Calculated properties

formula & symmetry & method & remark & result \\
\hline
Ho2PdGe6 & Amm2 & DFT-r2SCAN & - & number of electrons in occupied 5d states per Ho atom 2.2; occupied Ho 5d band center relative to the Fermi level -2.88 eV; number of electrons in occupied 4d states per Pd atom 9.2; occupied Pd 4d band center relative to the Fermi level -4.38 eV; number of electrons in occupied 4s states per Ge atom 1.4; occupied Ge 4s band center relative to the Fermi level -8.76 eV \\
Ti4NbN & C2/c & DFT-r2SCAN & - & plasma frequency 2.23 eV; rms Fermi velocity ⟨v_F²⟩^(1/2) 2.02 ×10⁵ m/s; ρ$_0$ × λ 21.7 ×10⁻¹⁶ Ω m²; minimum plasma energy ħω_p 2.02 eV; max. plasma freq. 2.56 eV; ρ × λ (best axis) 16.8 ×10⁻¹⁶ Ω m² \\
YbCoGaO4 & R3m & DFT-HSE06 & - & calculated direct band gap 3.06 eV \\
Cl6CuK2Tl & No. 87 & r²SCAN+rVV10 & - & saturation magnetic polarisation J$_s$ 0.004 T; spin polarization at the Fermi level -57 % \\
SrPd4Bi & F-43m & DFT-r2SCAN & - & Re ε$_r$ at 633 nm wavelength -12; imaginary part of the relative permittivity at 633 nm 20 \\
orthorhombic intermetallic LaZn$_7$Al$_5$ & No. 44 & DFT-r2SCAN & - & calculated electronic band gap 0.00 eV \\
NdAsO4 & P21/c & r²SCAN shifted to the HSE06 gap & - & n$_∞$ 1.85; optical dielectric constant 3.42; optical constant n at 589 nm 1.87; birefringence Δn at long wavelengths 0.061; birefringence at 589 nm 0.064; Abbe number (ν$_d$) 53 \\
monoclinic barium platinum gold antimonide BaPtAuSb$_2$ & No. 11 & r²SCAN+rVV10 & - & Fermi-level DOS projected onto Ba 5d orbitals (per eV per Ba atom) 0.22; Fermi-level DOS projected onto Pt 5d orbitals (per eV per Pt atom) 0.24; Fermi-level DOS projected onto Au 5d orbitals (per eV per Au atom) 0.095; Fermi-level DOS projected onto Sb 5s orbitals (per eV per Sb atom) 0.033; Fermi-level DOS projected onto Sb 5p orbitals (per eV per Sb atom) 0.37 \\
trigonal barium neptunium titanium oxide Ba$_3$NpTi$_2$O$_9$ & No. 164 & DFT-HSE06 & - & calculated electronic band gap 2.49 eV \\
rhombohedral barium zirconium titanium sulfide Ba$_2$ZrTiS$_6$ & No. 166 & DFT-r2SCAN & - & number of electrons in occupied 5p states per Ba atom 6.0; normalized first moment of the occupied Ba 5p projected density of states about the VBM -12.95 eV; number of electrons in occupied 4d states per Zr atom 2.8; number of electrons in occupied 3d states per Ti atom 2.6; number of electrons in occupied 3p states per S atom 4.9; normalized first moment of the occupied S 3p projected density of states about the VBM -2.44 eV \\
rhombohedral thallium rhenium chloride TlReCl$_6$ & No. 148 & r²SCAN+rVV10 & - & electronic density of states at the Fermi level N(E$_F$) 0.58 per eV per atom \\
monoclinic intermetallic Y$_4$NiPd$_3$ & No. 6 & DFT-r2SCAN & - & number of electrons in occupied 4d states per Y atom 2.0; occupied Y 4d band center relative to the Fermi level -2.14 eV; number of electrons in occupied 3d states per Ni atom 8.9; occupied Ni 3d band center relative to the Fermi level -1.60 eV; number of electrons in occupied 4d states per Pd atom 9.3; occupied Pd 4d band center relative to the Fermi level -3.51 eV \\
Ca2La2Ru & P4/mmm & DFT-r2SCAN & - & V/N 35.7 Å³ per atom \\
tetragonal intermetallic Hf$_4$Ni$_3$Al$_{16}$ & No. 123 & DFT-r2SCAN & - & V/N 16.0 Å³ per atom \\
cubic lutetium rhodium carbide LuRh$_3$C & No. 221 & DFT-r2SCAN & - & reflectivity at 450 nm 52 %; reflectivity at 550 nm 56 %; reflectivity at 633 nm 50 %; reflectivity at 650 nm 49 % \\
tetragonal intermetallic Sr$_2$Pd$_4$ZnSn$_3$ & No. 115 & DFT-r2SCAN & - & electric field gradient (EFG) V$_{zz}$ at strontium nuclei -0.75 ×10²¹ V/m²; (V$_{xx}$ − V$_{yy}$)/V$_{zz}$ at the Sr site 0.32; absolute value of the nuclear quadrupole coupling constant of strontium 5.54 MHz; highest nuclear quadrupole resonance frequency of strontium 0.915 MHz; electric field gradient (EFG) V$_{zz}$ at zinc nuclei 3.76 ×10²¹ V/m²; (V$_{xx}$ − V$_{yy}$)/V$_{zz}$ at the Zn site 0.00 \\
tetragonal Y$_3$Cu$_2$B$_2$N$_3$ & No. 139 & DFT-r2SCAN & - & mean Bader charge on yttrium atoms 1.92 e; mean Bader charge on copper atoms -0.09 e; mean Bader charge on boron atoms 0.38 e; mean Bader charge on nitrogen atoms -2.11 e \\
orthorhombic cesium strontium bromide CsSrBr$_3$ & No. 62 & r²SCAN + SOC & - & valence-band spin splitting 0.00 meV; coefficient α of the SOC-induced valence-band spin splitting 0.00 eV Å; spin splitting of the conduction band 0.00 meV; linear spin-splitting coefficient of the conduction band 0.00 eV Å \\
tetragonal La$_5$PTe$_4$ & No. 139 & r²SCAN+rVV10 & - & bulk resistivity times mean free path along the axis where the product is largest 37.6 ×10⁻¹⁶ Ω m² \\
monoclinic praseodymium copper oxide Pr$_4$CuO$_7$ & No. 12 & DFT-HSE06 & 4f levels left out & calculated electronic band gap 3.32 eV \\
orthorhombic intermetallic PrNiIn$_4$ & No. 63 & DFT-r2SCAN & - & elastic modulus c$_{11}$ 122 GPa; elastic modulus c$_{12}$ 42.5 GPa; elastic modulus c$_{13}$ 62.3 GPa; elastic modulus c$_{22}$ 122 GPa; elastic modulus c$_{23}$ 51.8 GPa; elastic modulus c$_{33}$ 107 GPa \\
monoclinic rubidium strontium neptunium oxide Rb$_3$Sr$_2$NpO$_6$ & No. 12 & DFT-r2SCAN & - & V/N 18.6 Å³ per atom \\
monoclinic La$_6$Si$_2$Te$_3$Se & No. 12 & DFT-HSE06 & - & calculated electronic band gap 0.00 eV \\
RbLiPaS3 & Cmcm & r²SCAN+rVV10 & - & electron density-of-states effective mass 11 m₀; CB effective density of states at room temperature 9.1e+20 cm^-3; energy difference from the first conduction band to the next with the same spin 0.00 eV; effective hole mass for density of states calculations 25 m₀; N$_v$ at room temperature 3.2e+21 cm^-3; E(VB) − E(VB−1) in the spin channel of the valence-band maximum 0.00 eV \\
YRh3Ge2 & P6/mmm & DFT-r2SCAN & - & d$_{NN}$(Rh–Ge) 2.47 Å; d$_{NN}$(Y–Ge) 3.21 Å \\
tetragonal LiAlGeS$_4$ & No. 82 & DFT-r2SCAN & - & average Bader volume of Li 3.8 Å³; average Bader volume of Al 5.3 Å³; average Bader volume of Ge 12.9 Å³; average Bader volume of S 32.1 Å³ \\
Ca2GaAl & Cmcm & DFT-r2SCAN & - & volume-specific absorption cross-section σ$_{abs}$/V of a small sphere in H₂O (400–700 nm) 22 μm²/μm³; volume-specific absorption cross-section σ$_{abs}$/V of a small sphere in H₂O (700–1350 nm) 5.0 μm²/μm³ \\
triclinic cesium nickel thorium selenide CsNiThSe$_3$ & No. 2 & r²SCAN+rVV10 & - & absolute local spin moment on Ni including SOC 0.90 μ_B \\
triclinic SrZnCr(PO$_4$)$_2$ & No. 2 & r²SCAN+U & - & number of electrons in occupied 2p states per O atom 5.1; normalized first moment of the occupied O 2p projected density of states about the VBM -5.32 eV \\
Cs5BaBr6 & C2/m & r²SCAN+rVV10 & - & average Bader volume of Cs 43.5 Å³; average Bader volume of Ba 30.6 Å³; average Bader volume of Br 49.0 Å³ \\
CaScO(BO3) & Pnma & GW (G0W0 from r²SCAN) & - & calculated electronic band gap 7.44 eV \\
triclinic RbCl$_2$F$_7$ & No. 2 & r²SCAN + SOC & - & valence-band spin splitting 0.00 meV; coefficient α of the SOC-induced valence-band spin splitting 0.00 eV Å; spin splitting of the conduction band 0.00 meV; linear spin-splitting coefficient of the conduction band 0.00 eV Å \\